We ran harmonic transition-state theory on r2SCAN+rVV10//rev-vdW-DF2 on the reaction AlH3(N(CH3)3)* → AlH2(N(CH3)3)* + H* on Mo(110) precovered with 5.3 Br per nm² (slab area 1.12 × 10⁻¹⁴ cm² per cell) (remark: the same calculation in rev-vdW-DF2 missed its lab check on clean surfaces' barriers; the layer rearranges into a higher form than its reference, and a lower one may exist; may be too fast, as any rise to the separated fragments isn't counted) and found that its log₁₀ of the reaction probability per gas-surface collision at 300 °C, without blocking by the layer is 0.0.
We ran harmonic transition-state theory on optB88-vdW//rev-vdW-DF2 on the reaction Ru(PhEt)(chd)* → Ru(PhEt)* + chd* on Ru(0001) precovered with 1.3 PhEt per nm² (1.59 nm² cell, PhEt: ethylbenzene, chd: 1,3-cyclohexadiene) (remark: the same calculation in rev-vdW-DF2 missed its lab check on clean surfaces' barriers; the path may rise further; any barrier to entering the layer is left out; only an estimate, as no saddle converged; may be too fast, as any rise to the separated fragments isn't counted) and found that its log₁₀ of the reaction probability per gas-surface collision at 300 °C, without blocking by the layer is -1.0.